DFT results

* FeNiAl2 in Pmmm, orthorhombic: r²SCAN magnetic moment 0.00 μ_B/atom